First-principles data

compound & space group & case & theory & nearest C–Al separation [angstrom] \\
\hline
Al2Cu & I4/mcm & substitutional-interstitial Ti-C pair (Ti on the Al site), θ phase structure, 96-site supercell, 4.62 Å apart, sharing 1 host neighbour, C beside 4 Al & r2SCAN & 1.94 \\